Simulation summary

HSE06 (partly with r²SCAN force constants) + T-matrix and Boltzmann transport predicts that Fe_Ga in α-gallium(III) oxide (300 K, defect conc. 1E20/cm3, q = +2, 3 unpaired e⁻, relaxation-time approx., excl. free-carrier scattering) (remark: the same calculation in r2SCAN missed its lab check on dopants that give free carriers; the defect's scattering is probably a little low; leaves out scattering by the defect's spin or reorientation) has a frequency below which phonons contribute 50% of κL of 2.5 THz and a phonon mean free path at 50% cumulative thermal conductivity of 58 nm.